Calculated properties

DFT-r2SCAN run on Si0.8Al0.2O1.9/InGaAs2 stack (remark: a learned potential made the glass; this method failed its lab check) finished: density of the dielectric = 2.261 g cm⁻³, high-frequency dielectric constant of the insulator = 2.173
r2SCAN+rVV10 run on cubic CaF2(111)/rhombohedral Ba3P2O8(0001) junction finished: interfacial work of separation = 0.27 J m-2, shortest nearest-neighbor distance across the interface = 2.73 Å, potential step due to the interface dipole = 0.47 eV
r2SCAN+rVV10 with HSE06 band edges run on cubic ScPt3(100) on top of monoclinic ZnAs2(100) (remark: this method failed a lab check: a barrier's change between two metals on one substrate) finished: Ec − EF at the interface = 0.51 eV, EF − Ev at the interface = 0.37 eV
r2SCAN+rVV10 run on P-4m2 AlInAs2(100) [zincblende (110)] on P4/nmm Bi2OS2(001) finished: interfacial work of separation = 0.52 J m-2, shortest nearest-neighbor distance across the interface = 2.43 Å, potential step due to the interface dipole = 0.48 eV
r2SCAN with HSE06 band edges run on crystalline MoWN2 on HfSiO4 (remark: a learned potential made the glass; doubtful) finished: EF − Ev at the interface = 4.061 eV
r2SCAN+rVV10 run on Zn(0001) on MoB(112) (α-MoB structure) finished: interfacial work of separation = 2.16 J m-2, work of adhesion (lesser of the work of separation and twice the metal surface energy) = 1.15 J m-2, equilibrium contact angle = 0 deg, interface distance d_int = 2.00 Å
r2SCAN+rVV10 with HSE06 band edges run on tetragonal LaCuOS(001)/cubic DyNiSb(100) (remark: 4f levels left out) finished: barrier height for holes going from LaCuOS to DyNiSb = -1.21 eV, barrier height for electrons going from DyNiSb to LaCuOS = 1.22 eV
r2SCAN+rVV10 run on tetragonal Ta2B(001)/monoclinic ZrTe3(001) junction finished: interfacial work of separation = 2.59 J m-2, shortest nearest-neighbor distance across the interface = 2.65 Å, work function of Ta2B minus that of ZrTe3 = 0.03 eV
r2SCAN with hybrid band edges run on TiO1.22N0.52/4H-SiC stack (remark: a learned potential made the glass; this method failed a lab check: barrier for electrons) finished: barrier height for electrons going from 4H-SiC to TiO1.22N0.52 = -0.829 eV
r2SCAN+rVV10 with HSE06 band edges run on Fm-3m ThN(100) on C2/m Zn2V2O7(110) (remark: this method failed a lab check: a barrier's change between two metals on one substrate) finished: Ec − EF at the interface = 0.35 eV, EF − Ev at the interface = 3.11 eV
r2SCAN+rVV10 run on Ir(001) bonded to Pb-terminated PbTiO3(100) (tetragonal perovskite structure) finished: interface distance d_int = 2.39 Å
r2SCAN+rVV10 with HSE06 band edges run on Cu(001) on LaScO3(001) (orthorhombic perovskite structure) finished: Ec − EF at the interface = 2.23 eV